Formula; Space group; Case; experimental value; Functional; Remark; Ionization potential [eV]
SrMg2N2; P-3m1; (10-10) surface, ending in half a plane of Sr over MgN, from the bulk band edges; -; r²SCAN; -; 2.20
CaN2F2; #12; (10-2) surface, top layer NF, then Ca, from the bulk band edges; -; r2SCAN+rVV10; -; 8.64
SrHfO3; Pnma; (001) surface, ending in 2 O over O, from the bulk band edges; -; r²SCAN; -; 6.40
calcite (CaCO3); -; (10-14) surface, top layer O, then CaCO, from the bulk band edges; -; HSE; -; 7.45
Mg3ZnSe4; P-43m; (110) surface, ending in MgZnSe2 over Mg2Se2, from the bulk band edges; -; HSE; -; 6.89
BiMnS2Cl; Pnma; (001) surface, ending in Bi over SCl, from the bulk band edges; -; r²SCAN; -; 4.66
BiSbTe3; #160; (0001) surface, top layer Te, then Sb, from the bulk band edges; -; HSE; -; 4.92
B2 CsI; -; (100) surface, top layer a half-occupied layer of Cs, then I, from the bulk band edges; CsI (Pm-3m): ionisation energy 6.45 eV (photoelectric threshold); r2SCAN+rVV10; -; 3.71
Ba5Er2Al2ZrO13; #194; (0001) surface, top layer Al, then 3 O, from the bulk band edges; -; HSE; 4f levels left out; 5.49
Y3GaS6; #36; (111) surface, top layer Y, then S, from the bulk band edges; -; HSE; -; 6.31
NiCr2Se4; #12; (100) surface, top layer a half-occupied layer of Ni, then Se, from the bulk band edges; -; r²SCAN; -; 5.04
Sr10(PO4)6S; P-3; (01-11) surface, ending in O over Sr and O, from the bulk band edges; -; HSE; -; 5.13
CsCN7; #19; (001) surface, top layer N, then N, from the bulk band edges; -; HSE; -; 6.89
Sr2HoRuO6; P21/c; (010) surface, ending in O over O and Sr, from the bulk band edges; -; HSE; 4f levels left out; 6.59
AgGaTeS; #24; (011) surface, top layer S, then Ga, from the bulk band edges; -; r2SCAN+rVV10; -; 5.67
SrBPO5; #152; (21-30) surface, top layer O (out of SrPO), then O, SrP (out of Sr2BP2O2), O (out of 3 O), O (out of BO2), O (out of SrPO), O, SrBP (out of Sr2BP2O2), BO2 (out of BO3), O, 3 O, O, BO (out of BO2) and SrPO, from the bulk band edges; -; HSE; -; 8.14